DFT results

| compound | symmetry | functional | mean atomic volume [Å^3/atom] |
|---|---|---|---|
| CoCuIn | P3m1, No. 156 | GGA-PBE | 15.5 |